* Sc2Hf3ZrAl6 (space group Imm2): HSE06 (remark: doubtful: it includes the strain energy of another functional's geometry) enthalpy of mixing ΔH_mix from the Imma end members ScZr₂Al₃ and ScHf₂Al₃ 2.498 meV/atom
* ScHfZrAl₃ (space group #44): rev-vdW-DF2 (remark: doubtful: it includes the strain energy of another functional's geometry) enthalpy of mixing ΔH_mix from the Imma end members ScZr₂Al₃ and ScHf₂Al₃ -1.348 meV/atom